Simulation summary

* a-SiO₂ (4.1 OH/nm²), ethanethiol adsorbed, supercell area 1.45 nm², p_gas = 10 Pa: transition-state theory on HSE06-D3(BJ)//r²SCAN+rVV10 (remark: not checked against measurements; one patch of a glass that a learned potential made; the slab has a lower form) lg θeq for molecular adsorption at 250 °C, with no reactions considered -4.0
* fluorinated m-HfO₂(1̄11), F areal density 18.3 × 10¹⁴ cm⁻², ligand transfer F* + Hhfac → hfac* + HF, which hands hfac to a top Hf atom (originally bonded to 5 F and 3 O), lateral cell area of 1.31 nm²: transition-state theory on HSE06-D3(BJ)//r²SCAN+rVV10 (remark: r2SCAN+rVV10 missed its lab check on barriers; the barrier may be largely the molecule's release from another site; the starting site has a lower form; the surface is metastable, as it has a lower form) log10 of the rate in s⁻¹ at which a free site reacts over the barrier with the gas at 1 Torr, 150 °C -7.1, log10 of the rate in s⁻¹ at which a free site reacts over the barrier with the gas at 1 Torr, 250 °C -5.9, log10 of the rate in s⁻¹ at which a free site reacts over the barrier with the gas at 1 Torr, 350 °C -5.1, lg(k/s⁻¹) at 150 °C, reactant already adsorbed -1.5, lg(k/s⁻¹) at 250 °C, reactant already adsorbed 1.2, lg(k/s⁻¹) at 350 °C, reactant already adsorbed 3.0
* CHNH adsorbed on the (100) facet of RuAl with Al as the terminating layer: rev-vdW-DF2 (remark: this method missed its lab check) formation energy referenced to gas-phase CH₄, NH₃ and H₂ 1.13 eV
* O at an interstitial site in amorphous InGaZnO₄ formed by cooling at 270 K/ps, at a site where it rests at charge 0 as a peroxide ion, with O bonded to Ga at 1.90 Å, Ga at 2.04 Å, and O bonded to In at 2.31 Å, Zn at 2.31 Å, In at 2.63 Å, Fermi level at the conduction band minimum, against ½O2: r²SCAN (remark: a learned potential made the glass; not checked against measurements, and a related check on crystals missed; one site in one model) formation energy at charge 0 0.68 eV, formation energy at charge -2 -0.81 eV
* amorphous oxide of In and Zn in the atomic ratio 1:1, 11 O atoms (those within 4 Å of the defect) at an O vacancy (charge +2; the missing O was bonded to 2 In and 1 Zn; nearest metals In at 2.0 Å, In at 2.1 Å, Zn at 2.8 Å, Zn at 3.3 Å and Zn at 3.5 Å): r²SCAN (remark: not checked against measurements; a learned potential made the glass; without the cell's charged background, about 0.2 eV higher per unit of positive charge) mean O 1s binding energy shift in the initial-state approximation, relative to the same atoms without the defect 0.17 eV
* an O vacancy with 2 N in place of 2 O beside it near the interface of amorphous HfO2 on amorphous In2O3, 0.0 Å into the amorphous HfO2 from interface 1: HSE06 (remark: one site in one model; a metastable level; the defect moves or rebonds away from this site; includes a wider rearrangement of the stack; this method missed its lab check) Fermi level above the amorphous In₂O₃ VBM at which charge states +1 and 0 have equal formation energy 2.01 eV
* amorphous In-Zn oxide (In:Zn = 1:3), O atom (bonded to 2 In and 2 Zn; 3.90 Å from the defect) at an O vacancy holding two H (charge 0; as two H on metals; the missing O was bonded to 1 In and 3 Zn; nearest metals Zn at 2.1 Å, Zn at 2.1 Å, Zn at 2.3 Å, In at 2.3 Å and Zn at 3.2 Å): r²SCAN (remark: not checked against measurements; a learned potential made the glass; with the core hole its sign may differ) initial-state O 1s core-level binding energy shift relative to the O average in the defect-free film -0.05 eV, initial-state oxygen 1s core-electron binding energy minus that of the same atom without the defect -0.04 eV
* homogeneous gas-phase silylation step Rh(CH₂CHCH₂)(CO)₂ + Si₂H₆ → Rh(SiH₃)(CO)₂ + SiH₃CH₂CHCH₂: ωB97M-V//ωB97X-D3(BJ) (remark: not checked against measurements) enthalpy change at 298 K from the separated reactants to the singlet activated complex of step 2 of 2 15.0 kJ/mol
* wurtzite AlN co-doped with Mg (16.7% of cation sites) and Si (16.7% of cation sites), (0001) thin film under 0% biaxial strain, one quasirandom Al₃₂Mg₈Si₈N₄₈ supercell: r²SCAN+rVV10 density 3.228 g/cc, effective polar phonon wavenumber perpendicular to c 654 1/cm, effective polar phonon frequency along c 606 1/cm
* wurtzite ZnO, diffusion of the Si_Zn-V_Zn complex, path: the lowest for long-range travel within one plane, charge 0: r²SCAN (remark: a rival form or path lies close; not checked against measurements) lowest principal value of the migration dipole tensor, P_saddle − ⟨P_ground⟩ with the ground state averaged over its orientations (positive when it dilates the lattice) -8.2 eV, ΔP2 (ΔP1 ≤ ΔP2 ≤ ΔP3), principal values of the saddle-point elastic dipole minus the orientation-averaged ground-state dipole, positive = expansive -1.4 eV, maximum eigenvalue of the elastic dipole difference P_saddle − ⟨Pgs⟩, with ⟨ ⟩ the average over orientations (positive = expansive) 1.1 eV
* CoClBr⁺ formation from gas-phase CoCl₂Br (e⁻ + CoCl₂Br → CoClBr⁺ + Cl + 2e⁻): CCSD(T)//ωB97X-D3(BJ) (remark: not checked against measurements; some of this molecule's thresholds have a large triples correction) thermodynamic threshold (T = 0 K) 12.39 eV
* gas-phase reaction InF3(NHMe2) → InF3 + HNMe2: a collision-limit estimate on ωB97M-V//PBE0-D3(BJ) (remark: not checked against measurements) log10(k∞,max/s⁻¹) at 200 °C 0.4, log10(k∞,max/s⁻¹) at 300 °C 3.4, log10(k∞,max/s⁻¹) at 400 °C 5.6
* fluorinated α-Al2O3(0001), with 15.3 F per nm², reaction Al(NMe2)* + F* + HNMe2(g) → Al(NMe2)2* + HF(g) at a top Al atom (originally bonded to 3 O and 3 F), 1.37 nm² cell: r²SCAN+rVV10 (remark: not checked against measurements; a state may be metastable) ΔE_rxn for the ligand-uptake step 2.70 eV
* hexagonal Ru (space group P6₃/mmc), Li substituting for Ru at the (101̄1) coherent twin boundary: RPBE on r²SCAN geometries (remark: not checked against measurements) segregation energy at the smaller site in the fault plane (negative = bound) -0.367 eV
* W on S's site in free-standing monolayer WSSe (Janus 2H): HSE06 (remark: not checked against measurements) formation energy of the neutral defect with respect to body-centered cubic tungsten and α-sulfur 6.89 eV
* (0001)-oriented β-Si₃N₄ with 6.0 NH₂ and 6.0 NH surface species per nm², band of the C-C stretch of CH3 bonded to C (mixed with the rock of CH3 bonded to C; one mode per cell) at the reacting site after the step N-H* + Hf(NEtMe)4 → N-Hf(NEtMe)3* + HNEtMe, lateral cell size 1.5 nm²: rev-vdW-DF2 (remark: such values missed their lab check in r2SCAN+rVV10; the product may have lower forms) harm. freq. 1029 1/cm
* monoclinic Ga₂O₃, oxygen-site vacancy, 3-fold Ga-coordinated O site, mean distance 1.91 Å, total magnetic moment 1 μB for q = +1 and 0 μB for q = 0, metastable configuration for q = 0: r²SCAN (remark: one charge is never the lowest (negative U); from an extrapolated curve; such barriers missed their lab check, and real ones can be far lower) classical electron capture barrier at charge +1 from the configuration coordinate diagram 0.00 eV
* gas-phase reaction In(dmamp) → In + dmamp, dmamp: 1-dimethylamino-2-methyl-2-propoxo: PBE0-D3(BJ) (remark: not checked against measurements; spin-orbit coupling is treated only roughly) reaction enthalpy for bond cleavage at 298 K 344.4 kJ/mol, entropy change of the reaction at 298 K and 1 bar 140 J/(mol K)
* the gas-phase dissociative ionization e⁻ + CFBrI → CBrI + F⁺ + 2 e⁻: PBE0-D3(BJ)//ωB97X-D3(BJ) (remark: not checked against measurements) thermodynamic threshold (T = 0 K) 21.84 eV
* Rh(CH₂CHCH₂)(CO)* → Rh(CH₂CHCH₂)* + CO* on Rh(211): RPBE//rev-vdW-DF2 (remark: this method puts whole depositions too far uphill) reaction energy with each species adsorbed separately -0.11 eV
* W(110) (clean surface), surface W atom (bonded to 10 W, and to C of the adsorbate; level with the adsorbate-free surface's top heavy atom; one of 2 alike) beside intact adsorbed benzene, surface concentration Γ = 0.88 nm⁻²: RPBE ΔSCF on r²SCAN+rVV10 geometries (remark: its lab check passed, but had no case like this) W 4f7/2 core-electron binding energy (CEBE) from EF on a scale anchored to one measured line 31.17 eV, W 4f7/2 CLS relative to the substrate component -0.22 eV
* Al-doped ZnO (P63mc, 2.08% of Zn sites substituted, 8.8×10²⁰ cm⁻³), periodically repeated neutral dopants, lattice constants fixed at the undoped r2SCAN values, no SOC: r²SCAN (remark: not checked against measurements) Fermi energy EF above the conduction-band minimum (CBM) 1.053 eV
* diamond cubic Si (space group Fd-3m), Au on Si's site next to N on Si's site, charge 0, spin 1, about C3v symmetry, nucleus: Si with 4 Si at 2.35 to 2.36 Å, 7.7 Å from the atom with the most spin, mean of 6 alike: r²SCAN on HSE06 geometries (remark: the ground state is unsure; the isotropic part lacks core polarization) ²⁹Si isotropic hf coupling (Axx + Ayy + Azz)/3 -4.86 MHz, ²⁹Si anisotropic HFCC A_aniso (A∥ = A_iso + 2A_aniso) -1.14 MHz
* a free-standing (110) film of 6 cation layers cut from tetragonal (P42/nmc) ZrO2, indexed on a 3.6 × 3.6 × 5.2 Å cell, with 4 H2O taken up on each face per 26 Å² cell: LDA on r²SCAN+rVV10 geometries (remark: the same calculation in r2SCAN+rVV10 missed its lab check) surface energy per unit area (mean of both faces, relative to the crystal and free H2O at 0 K) -1.84 J/m², average adsorption energy E_ads per H₂O molecule, referenced to the clean slab (negative if favourable) -1.650 eV